DFT results

r2SCAN+rVV10 on rescaled rev-vdW-DF2 geometries gives Sb in place of one Rh atom 0.7 Å below the stepped Rh(211) surface (remark: the same calculation in rev-vdW-DF2 missed its lab check on pure metals; the slab may have a lower magnetic state) a substitution energy (Sb taken from gaseous SbH3 minus 3/2 H2, Rh returned to solid Rh) of -3.57 eV and a segregation energy (from the like site 4.5 Å deep, negative if this site is favored) of -1.91 eV. BEEF-vdW on rescaled rev-vdW-DF2 geometries predicts that Al-terminated Al3Ta(110) with one Al atom in the surface plane replaced by In (remark: the same calculation in rev-vdW-DF2 missed its lab check on pure metals) has a substitution energy (In taken from gaseous InH3 minus 3/2 H2, Al returned to solid Al) of -1.83 eV and a segregation energy (from the like site 5.3 Å deep, negative if this site is favored) of -1.09 eV.